crystal  space group  case  method  result
trigonal BaO6SnTe  P312  calculated at 300 K  DFT (r2SCAN)  median group velocity of heat-carrying phonons along the direction of lowest thermal conductivity 1.6 km s⁻¹; median relaxation time of heat-carrying phonons along the lowest-κ direction 15 ps
monoclinic thorium tritelluride (ThTe3)  P21/m  calculated at 600 K  r2SCAN+rVV10  median group velocity of heat-carrying phonons along the direction of highest thermal conductivity 1.2 km s⁻¹; median τ of heat-carrying phonons along the κ_max direction 9.0 ps
monoclinic silver platinum oxide AgPtO2  P2/m  calculated at 300 K  DFT (r2SCAN)  median group velocity of heat-carrying phonons along the direction of highest thermal conductivity 2.6 km s⁻¹; median τ of heat-carrying phonons along the κ_max direction 7.8 ps
MgPSeS2  C2/m  at 300 K  r2SCAN+rVV10  median group velocity of heat-carrying phonons along the direction of lowest thermal conductivity 1.8 km s⁻¹; median relaxation time of heat-carrying phonons along the lowest-κ direction 34 ps